## F solute at the Σ9(114)[1-10] STGB in fcc Rh, substitutional at the most compressed Rh site, one solute per 1.23 nm²
r²SCAN results
remark: this method missed its lab check
segregation energy from substitutional solution in bulk rhodium (negative when the solute is bound): -0.66 eV

## interfacial Mo in the Rh(111)/Ti-TiN(111) coincidence interface (Ti-terminated TiN), substituting on the most compressed Rh site, one solute atom per 1.00 nm², matched at 16:13 surface cells, rotated by 13.9°, TiN strained by -0.4% and -0.4%
r²SCAN results
remark: not checked against measurements; an idealized interface, with no sites tried inside the TiN
segregation energy from substitutional solution in bulk rhodium (negative when the solute is bound): 0.28 eV